Mo2Tb2C3 (C2/m, #12) was studied in PBEsol+Gutzwiller (remark: 4f moments left out), where its m*/m_band (Gutzwiller approximation) equals 1.02, its Sommerfeld constant per mole of formula units from the Gutzwiller method equals 3.8 mJ/(mol K²) and its single-component local moment m_rms of the most magnetic site within the Gutzwiller approximation (GA) equals 1.70 Bohr magnetons.